{"compound": "LiNbO2", "space_group": "P63/mmc", "system": "neutral Nb vacancy, 32-atom cell", "method": "GGA-PBE", "remark": "doubtful: the moment doesn't fit the electron count, so bands are partly filled on this k-mesh", "net spin moment of the cell [μB]": 1.125, "largest spin moment on one atom [μB]": 0.284}
{"compound": "MnMgO₂", "space_group": "C2/m", "system": "manganese-site chromium, substitution level 1/8", "method": "GGA-PBEsol", "net spin moment of the cell [μB]": 1.058, "largest spin moment on one atom [μB]": 4.014}
{"compound": "ZnCaRb₂F₆", "space_group": "P4/mmm", "system": "neutral missing rubidium atom, 30 atoms per supercell", "method": "PBEsol+D3", "net spin moment of the cell [μB]": 1, "largest spin moment on one atom [μB]": 0.088}
{"compound": "WMoS3Se", "space_group": "Cm", "system": "neutral Mo vacancy, 36-atom cell", "method": "r2SCAN+rVV10", "net spin moment of the cell [μB]": 0.019, "largest spin moment on one atom [μB]": 0.005}
{"compound": "AlIn₄P₃As₂", "space_group": "Cm", "system": "neutral missing phosphorus atom (next to 1 Al and 3 In), 30 atoms per supercell", "method": "r2SCANh+D4", "remark": "doubtful", "net spin moment of the cell [μB]": 1}
{"compound": "carbon dioxide", "space_group": "P3₁21", "system": "carbon-site boron, substitution level 1/9", "method": "GGA-PBEsol", "net spin moment of the cell [μB]": 0.985, "largest spin moment on one atom [μB]": 0.104}
{"compound": "GeSb₂Se₄", "system": "selenium-site arsenic (next to 3 Sb) in a sheet, doped with 25% arsenic, biaxially strained in-plane by +2.4%", "method": "r²SCAN", "remark": "doubtful", "net spin moment of the cell [μB]": 0.210, "largest spin moment on one atom [μB]": 0.033}
{"compound": "ordered W₀.₅Mo₀.₅O₃", "space_group": "P4mm", "system": "neutral missing oxygen atom (next to 1 Mo), 32 atoms per supercell", "method": "optB88-vdW", "remark": "doubtful", "net spin moment of the cell [μB]": 0.444, "largest spin moment on one atom [μB]": 0.145}
{"compound": "MgCoO2", "space_group": "Pmn21", "system": "neutral Co vacancy, 32-atom cell", "method": "GGA-PBE", "remark": "not the ground state", "net spin moment of the cell [μB]": 23, "largest spin moment on one atom [μB]": 2.449}
{"compound": "tungsten(IV) selenide", "system": "tungsten-site niobium in a sheet, 14.3% Nb-doped", "method": "DFT-LDA", "remark": "doubtful", "net spin moment of the cell [μB]": 0.268, "largest spin moment on one atom [μB]": 0.048}
{"compound": "Sn₄S₅Se₂Te", "space_group": "Cm", "system": "neutral missing sulfur atom (site 4 of 4), 24 atoms per supercell", "method": "r2SCAN+D3(BJ)-ATM", "net spin moment of the cell [μB]": 0.064, "largest spin moment on one atom [μB]": 0.011}
{"compound": "Al₂Ga₃InN₆", "space_group": "Cm", "system": "neutral missing aluminum atom (site 1 of 2), 36 atoms per supercell", "method": "WC", "net spin moment of the cell [μB]": 3, "largest spin moment on one atom [μB]": 0.237}
{"compound": "chalcopyrite magnesium silicon nitride", "system": "neutral magnesium-on-silicon antisite defect, 32 atoms per supercell", "method": "DFT-LDA", "net spin moment of the cell [μB]": 2, "largest spin moment on one atom [μB]": 0.225}
{"compound": "ordered GaTe₀.₂₅Se₀.₇₅", "space_group": "P3m1", "system": "neutral missing gallium atom (site 4 of 4), 32 atoms per supercell", "method": "DFT-LDA", "remark": "doubtful", "net spin moment of the cell [μB]": 0.222, "largest spin moment on one atom [μB]": 0.058}
{"compound": "W2Mo3S3Se7", "space_group": "Cm", "system": "Cl substituting for S (site 3 of 3), 1 in 6", "method": "PBEsol0", "remark": "doubtful", "net spin moment of the cell [μB]": 0.500, "largest spin moment on one atom [μB]": 0.289}
{"compound": "wolframite-type scandium orthotantalate", "space_group": "P2/c", "system": "neutral missing scandium atom, 24 atoms per supercell", "method": "r²SCAN", "net spin moment of the cell [μB]": 3, "largest spin moment on one atom [μB]": 0.797}
{"compound": "manganese thiochromite", "space_group": "I4₁/amd", "system": "manganese-site indium, substitution level 1/4", "method": "r2SCAN+rVV10", "remark": "doubtful: the moment doesn't fit the electron count, so bands are partly filled on this k-mesh", "net spin moment of the cell [μB]": 9.889, "largest spin moment on one atom [μB]": 4.254}
{"compound": "Ge4Si", "space_group": "C2/m", "system": "neutral Ge vacancy (site 1 of 4), 30-atom cell", "method": "GGA-PBEsol", "remark": "doubtful", "net spin moment of the cell [μB]": 0.284, "largest spin moment on one atom [μB]": 0.022}
{"compound": "Rb2MnTe2", "space_group": "C2/c", "system": "neutral Rb vacancy, 30-atom cell", "method": "GGA-PBEsol", "net spin moment of the cell [μB]": 29, "largest spin moment on one atom [μB]": 4.140}
{"compound": "AlBN₂", "space_group": "P3m1", "system": "neutral missing nitrogen atom (next to 1 B), 36 atoms per supercell", "method": "GGA-PBEsol", "net spin moment of the cell [μB]": 1, "largest spin moment on one atom [μB]": 0.163}
{"compound": "Cu₂SrO₂", "space_group": "Fddd", "system": "oxygen-site chlorine, substitution level 1/12", "method": "GGA-PBE", "remark": "doubtful: the moment doesn't fit the electron count, so bands are partly filled on this k-mesh", "net spin moment of the cell [μB]": 0.780, "largest spin moment on one atom [μB]": 0.113}
{"compound": "boron antimonide", "space_group": "F4̄3m", "system": "boron-site silicon, substitution level 1/16", "method": "GGA-PBE", "remark": "doubtful", "net spin moment of the cell [μB]": 0.333, "largest spin moment on one atom [μB]": 0.015}
{"compound": "ordered Ge₀.₅Si₀.₅O₂", "space_group": "C2", "system": "silicon-site aluminum, 12.5% Al-doped", "method": "GGA-PBE", "net spin moment of the cell [μB]": 1, "largest spin moment on one atom [μB]": 0.148}
{"compound": "Cd₃Se₂Te", "space_group": "P3m1", "system": "selenium-site antimony (site 1 of 4), 25% Sb-doped", "method": "PW91", "remark": "doubtful", "net spin moment of the cell [μB]": 0.168, "largest spin moment on one atom [μB]": 0.060}